DFT results

## trigonal Te [No. 152]
r²SCAN+rVV10 results
chain–chain binding energy E$_{bind}$: 174 meV/Å